Simulation summary

Compound & Symmetry & Case & Method & Remark & Work function [eV] \\
\hline
Co2NiAgAl4 & Cmmm & (100) surface, 15.1 Å film & DFT-LDA & - & 4.1 \\
MgGa$_{12}$ & No. 204 & (001) surface, 7.7 Å thick film & mTASK & - & 3.7 \\
ordered Ta$_{0.5}$Nb$_{0.5}$W & No. 123 & (110) surface, 4.5 Å thick film & DFT (PBEsol) & - & 4.6 \\
SrCuGa$_{2}$Al & No. 119 & (100) surface, 4.2 Å thick film & HSE06 hybrid DFT & - & 3.2 \\
Sc$_{2}$Au$_{2}$Zn$_{3}$ & - & film, in (100) orientation,, ≈9-Å-thick layer, indices in the ordered crystal's lattice basis & vdW-DF-C09 & - & 3.4 \\
PtSbAs & No. 198 & (001) surface, 15.6 Å thick film & revTPSS & - & 4.9 \\
RuIrCu & - & (101) film, about 10 Å thick, with Ni for the outermost Cu & vdW-DF-C09 & - & 4.7 \\
Cu$_{2}$Sb$_{2}$Se$_{5}$ & - & neutral Se antisite on the Cu site in a sheet, supercell of 36 atoms & DFT (PBEsol) & doubtful & 5.4 \\